Simulation summary

We ran r2SCAN+rVV10 with HSE06 band edges on a ThO₂(111) [Fm3̄m]/Si₃N₄(0001) [P6₃/m] junction and found that its valence band lineup (ThO₂ measured from Si₃N₄) is -2.48 eV and its conduction band lineup (ThO₂ measured from Si₃N₄) is -2.24 eV.
When a MgO(100) [Fm3̄m]/Si(100) [Fd3̄m] junction, fit 2 is calculated with r2SCAN+rVV10 with HSE06 band edges, the valence band lineup (MgO measured from Si) is -2.71 eV and the conduction band lineup (MgO measured from Si) is 2.87 eV.
When Pnna BiNbO4(010) on Pmc21 AlGaN2(100) [wurtzite (11-20)] is calculated with r2SCAN+rVV10 with HSE06 band edges, the valence band lineup (BiNbO₄ measured from AlGaN₂) is -1.64 eV and the conduction band lineup (BiNbO₄ measured from AlGaN₂) is -1.89 eV.
When a ScNbO₄(111̄) [P2/c]/AgCu₂PS₄(010) [Pmn2₁] junction is calculated with r2SCAN+rVV10 with HSE06 band edges, the valence band lineup (ScNbO₄ measured from AgCu₂PS₄) is -2.68 eV and the conduction band lineup (ScNbO₄ measured from AgCu₂PS₄) is -0.0386 eV.